Computed values

Formula & Symmetry & Case & Functional & Remark & Result \\
\hline
MnB2 & P63/mmc & - & SevenNet-l3i5 (machine-learned potential) & without LO-TO splitting & maximum zone-center phonon frequency (no LO-TO splitting) 1003 1/cm \\
potassium lanthanum sulfide & #166 & uniaxially strained by +3% along [1-100] & DFT (PBEsol) & - & wavenumber of the lowest-lying optical phonon at the Brillouin zone centre (negative if imaginary) 90.71 1/cm; average high-frequency dielectric constant 4.843; n∞ (orientational average) 2.201 \\
MnNiPdO6 & P312 & - & MS2 & - & total magnetic moment per atom 0.33 Bohr magnetons per atom \\
Ta3C2 & #167 & - & r²SCAN+SOC & - & average volume per atom 12.8 Å^3/atom \\
ordered AuSeBr0.5Cl0.5 & #1 & - & r²SCAN+D3(BJ) & - & average volume per atom 26.9 Å^3/atom \\
ordered In0.125Al0.875N & #156 & - & DFT (r2SCAN) & without LO-TO splitting & maximum zone-center phonon frequency (no LO-TO splitting) 881 1/cm \\
NbFe2In & #225 & under biaxial strain of +1% in the (110) plane & DFT (r2SCAN) & - & average volume per atom 14.3 Å^3/atom \\
Co2MnAl & #123 & - & DFT (PBEsol) & - & C12 76.14 GPa; C13 164.0 GPa; C33 308.7 GPa; C44 168.5 GPa; maximum spin magnetic moment on a single atom 2.692 Bohr magnetons; Poisson's ratio νH in the Hill approximation 0.266 \\
AlGe2Sb & #122 & +1.6% biaxial (001) strain at constant perpendicular cell length & CHGNet 0.3.0 (machine-learned potential) & doubtful: it relaxed to a cell whose proportions differ from the given one's by over 8%; without LO-TO splitting & maximum zone-center phonon frequency (no LO-TO splitting) 271 1/cm \\
InGa5PAs5 & #25 & - & PET-OMat-S (machine-learned potential) & - & average volume per atom 24.2 Å^3/atom \\
stannite-type copper zinc germanium selenide & - & - & PET-OMAD-S (machine-learned potential) & without LO-TO splitting & maximum zone-center phonon frequency (no LO-TO splitting) 258 1/cm \\
ordered Sc0.25In0.5Al0.25N & #38 & at p = 4 GPa & DFT (r2SCAN) & - & average volume per atom 13.6 Å^3/atom \\